Computed values

We ran HSE06-D3(BJ) on r2SCAN+rVV10 geometries on one Se atom on free-standing monolayer 1H-MoS2 with O in place of one S of the upper face (at the transition state for passing through) (remark: bonds of the sheet break open; new bonds form within the sheet) and found that its computed Γ-point band gap (81-atom sheet supercell) is 0.94 eV.
When one Cl atom on free-standing monolayer 1H-MoS2 with O in place of one S of the upper face (where it lands from below) is calculated with r2SCAN+rVV10, the computed Γ-point band gap (81-atom sheet supercell) is 0.82 eV.
We ran HSE06-D3(BJ) on r2SCAN+rVV10 geometries on one F atom on free-standing monolayer h-BN with a 21.8° tilt boundary of pentagons and heptagons, with B-B bonds (the relaxed defect's two sides differ, and one is called the upper, at the transition state for passing through) (remark: bonds of the sheet break open; the gap may be that of the cell's other boundary) and found that its computed Γ-point band gap (96-atom sheet supercell) is 2.26 eV.
When a single H2 molecule on ideal (defect-free) free-standing 1H-WS2 monolayer (dissociative adsorption, chemisorbed) is calculated with HSE06-D3(BJ) on r2SCAN+rVV10 geometries (remark: bonds of the sheet break open; one such state, which may not be the lowest), the computed Γ-point band gap (81-atom sheet supercell) is 1.43 eV.